ωB97X-D3(BJ) run on gaseous PdS⁺, quartet, cation of: palladium monosulfide finished: d(Pd–S) = 2.131 angstrom